Computed values

| compound | symmetry | system | theory | formation energy [eV] |
|---|---|---|---|---|
| MgHfRe2Fe2 | Pm | neutral iron monovacancy (site 1 of 3), 36-atom cell, from the pure elements | SevenNet-0 (machine-learned potential) | 1.75 |